Compound & Method & Remark & Result \\
\hline
single Co adatom on 1 ML pseudomorphic Co/Cu(111) & transition-state theory on PBEsol & not checked against measurements; the added element's arrangement is assumed & rate per path of hopping in the easiest direction (25 °C) 2.1e+10 s⁻¹; rate per path of hopping in the easiest direction (100 °C) 5.7e+10 s⁻¹ \\
a single Cu adatom on two layers of pseudomorphic Ir on Ru(0001) & transition-state theory on RPBE with r²SCAN+rVV10's prefactor & not checked against measurements; the added element's arrangement is assumed; only a scale, as the barrier is under 3 kT & rate per path of hopping in the easiest direction (250 °C) 1.2e+11 s⁻¹; rate per path of hopping in the easiest direction (400 °C) 2.3e+11 s⁻¹ \\
individual Rh atom on the (110) surface of Mo & transition-state theory on RPBE with r²SCAN+rVV10's prefactor & the same calculation in r2SCAN+rVV10 missed its lab check on barriers & rate per path of hopping in the easiest direction (25 °C) 130 s⁻¹; rate per path of hopping in the easiest direction (100 °C) 14000 s⁻¹; rate per path of hopping in the easiest direction (250 °C) 2.9e+06 s⁻¹; rate per path of hopping in the easiest direction (400 °C) 5.6e+07 s⁻¹ \\